First-principles data

In$_{0.5}$Ga$_{0.5}$As(110) (clean surface), surface Ga atom (bonded to 3 As, and to Cl of the adsorbate; 0.4 Å below the adsorbate-free surface's top heavy atom) beside reacted SiCl4 (split into Cl3Si (on As) and Cl (on Ga)), adsorbate coverage of 0.69 per nm²; r2SCAN+rVV10 (remark: the alloy is an ordered stand-in; other products may be lower); shortest Ga–As bond length: 2.43 angstrom; d$_{max}$(Ga–As): 2.61 angstrom; Ga–Cl bond length to the adsorbate: 2.19 angstrom
GaAs(110) (clean surface), surface Ga atom (bonded to 3 As, and to C of the adsorbate; 0.2 Å below the adsorbate-free surface's top heavy atom) beside intact adsorbed AlEt3, adsorbate coverage of 0.74 per nm²; r2SCAN+rVV10 (remark: partly dissociated, with a bond stretched by over 18%); shortest Ga–As bond length: 2.47 angstrom; d$_{max}$(Ga–As): 2.48 angstrom; Ga–C bond length to the adsorbate: 2.07 angstrom